Computed values

Compound	System	Theory	Nearest-neighbour Sr–Sb distance, charge state +1 [Å]	Sr dopant offset from the lattice site at q = +1 [Å]	Nearest-neighbour Sr–Sb distance, charge state 0 [Å]	Sr dopant offset from the lattice site at q = 0 [Å]	Nearest-neighbour Sr–Sb distance, charge state -1 [Å]	Sr dopant offset from the lattice site at q = -1 [Å]
zinc-blende aluminium antimonide	Sr dopant on an Al site (Sr_{Al})	DD-RSH-CAM	3.14	1.36	3.06	1.20	3.04	1.10